Simulation summary

Calculations on Sb substituting for S in 2H-TaS2 (P63/mmc) (1 in 16) with r2SCAN meta-GGA (remark: doubtful: it includes the strain energy of another functional's geometry) yield a substitution energy E_sub of 2.65 eV.
With HSE06 hybrid DFT, we obtain for vacancy-ordered double perovskite Rb₂TiBr₆ a Voigt–Reuss–Hill shear modulus of 5.40 GPa, an aggregate Young's modulus Y (VRH) of 13.77 GPa, a C11 of 15.24 GPa, a C12 of 7.74 GPa, a C44 of 6.89 GPa and a Hill-averaged Poisson ratio of 0.276.
Calculations on silicon incorporated on the germanium sublattice (Si_Ge) in ScNi₉Ge₂ (P4/mmm) (1 in 8) with HSE06 hybrid DFT yield an electronic density of states near the Fermi level (within about 0.4 eV) of 0.471 states/eV per atom.
With r2SCAN meta-GGA, we obtain for a neutral Se vacancy in a sheet of HfSeHBr (36-atom cell, from the pure elements) a ΔEf of 3.33 eV.